DFT results

Q: What does TASK give for V_In near the interface of Al₂O₃ with cation-terminated In₀.₅Ga₀.₅As(001) (3.3 Å into the In0.5Ga0.5As from interface 2, the lower cation-terminated (001) face of In0.5Ga0.5As against Al2O3, at a site bonded to 4 As) (remark: one site in one model; one charge is only metastable; includes a wider rearrangement of the stack; the defect moves or rebonds away from this site; the same calculation in HSE06 missed its lab check)?
A: The energy of the 0/-1 transition level relative to the valence-band edge of In₀.₅Ga₀.₅As is -0.33 eV.